Simulation summary

formula  case  functional  remark  BE(O 1s) relative to E_vac of the surface prior to adsorption (single-line experimental calibration) [eV]  binding energy offset of the oxygen 1s photoemission peak from the substrate's own peak [eV]
α-cristobalite SiO2(101) with 4.9 single silanols per nm²  surface O atom (bonded to Si, and to B of the adsorbate; 0.3 Å below the adsorbate-free surface's top heavy atom) beside the adsorbed product of the step O-H* + BCl3 → O-BCl2* + HCl, coverage 0.61 per nm²  HSE06 ΔSCF on r2SCAN+rVV10 geometries  its lab check passed, but had no case like this; the product may have lower forms  538.65  0.70